Compound & Space group & Case & Method & EA [eV] \\
\hline
HgZn$_4$SeTe$_4$ & R3m & (11$\bar{2}$0) slab, 4.3 Å film & r2SCAN & 3.25 \\